1. cubic RuO4: r2SCAN+rVV10 VB1–VB2 splitting 0.00 eV
2. barite-type CaSO4 (Pnma, no. 62): r2SCAN meta-GGA VB1–VB2 splitting 0.00 eV
3. Ca2LaNbO6 (Pc, no. 7): r2SCAN meta-GGA VB1–VB2 splitting 0.00 eV
4. RbLiF3 (P21/c, no. 14): r2SCAN meta-GGA VB1–VB2 splitting 0.00 eV
5. K3Tb2YO6 (C2/m): r2SCAN meta-GGA VB1–VB2 splitting 0.00 eV
6. C14H15NO2 (P-1): r2SCAN+rVV10 VB1–VB2 splitting 0.01 eV
7. CsRb2SrBr5 (Immm): r2SCAN+rVV10 VB1–VB2 splitting 0.00 eV
8. Sr3N2 (C2/m, no. 12): r2SCAN meta-GGA VB1–VB2 splitting 0.05 eV
9. LiAuBr2 (R-3m, no. 166): r2SCAN+rVV10 VB1–VB2 splitting 0.00 eV
10. Cs2Th(SH)2S2 (P-1, no. 2): r2SCAN+rVV10 VB1–VB2 splitting 0.09 eV
11. C5H6Br2N2O2 (Pnma, no. 62): r2SCAN+rVV10 VB1–VB2 splitting 0.00 eV
12. Sr2BrClF2 (P4mm, no. 99): r2SCAN meta-GGA VB1–VB2 splitting 0.00 eV